Simulation summary

MgMoSe4 (space group C2/c), +3% biaxial strain in the (010) plane / LDA / density of states within about 0.4 eV of the Fermi level: 0.322 states/eV per atom / energy relative to the unstrained cell: 9.660 meV/atom / mean in-plane stress, positive in tension: 2.179 GPa
Ta2NbCN2 (space group Ama2), on the lattice of Ta2VCN2 / HSE06 / density of states within about 0.4 eV of the Fermi level: 0.170 states/eV per atom
Ag2InO4 (space group I41/a) / LDA / density of states within about 0.4 eV of the Fermi level: 0.467 states/eV per atom
Au2Ge2BiSb (space group Pm) / rev-vdW-DF2 / density of states within about 0.4 eV of the Fermi level: 0.477 states/eV per atom
W2Ni6Mg3Zn (space group I4mm) / r²SCAN / density of states within about 0.4 eV of the Fermi level: 0.519 states/eV per atom / highest zone-centre vibration of the computed cell: 401.1 cm⁻¹ / energy of mixing from WNi3Zn2 and WNi3Mg2 in the P4/mmm structure: -7.774 meV/atom
Cu2Si2S3O3 (space group Pmm2) / LDA / density of states within about 0.4 eV of the Fermi level: 0.412 states/eV per atom / largest spin moment on one atom: 0.000 μB
B2 ScCu / r²SCAN / density of states within about 0.4 eV of the Fermi level: 0.694 states/eV per atom
Ba2Pt3 (space group P-3m1) / rMS-RPBEl / density of states within about 0.4 eV of the Fermi level: 0.656 states/eV per atom
Cs2CoCl4F2 (space group I4/mmm) / GGA-PBEsol / density of states within about 0.4 eV of the Fermi level: 0.615 states/eV per atom / spin polarisation near the Fermi level: -65.77 % / largest spin moment on one atom: 0.791 μB
Nb2TiSnS8 (space group P-1) / rev-vdW-DF2 / density of states within about 0.4 eV of the Fermi level: 0.432 states/eV per atom
CuO (space group I41/a) / LDA / density of states within about 0.4 eV of the Fermi level: 0.473 states/eV per atom
TaSn3S4Se4 (space group P3m1) / rev-vdW-DF2 / density of states within about 0.4 eV of the Fermi level: 0.255 states/eV per atom
La3Tl2Zn (space group P-3m1) / LDA / density of states within about 0.4 eV of the Fermi level: 1.005 states/eV per atom
Nb3Al (space group P4/mmm) / GGA-PBEsol / density of states within about 0.4 eV of the Fermi level: 0.703 states/eV per atom / highest zone-centre vibration of the computed cell: 315.1 cm⁻¹
Nb10MnRe (space group I4/mmm) / HSE03 / density of states within about 0.4 eV of the Fermi level: 0.825 states/eV per atom
WFe4 (space group Fmmm) / r²SCAN / density of states within about 0.4 eV of the Fermi level: 0.649 states/eV per atom / spin polarisation near the Fermi level: 0.87 % / highest zone-centre vibration of the computed cell: 313.9 cm⁻¹ / largest spin moment on one atom: 2.777 μB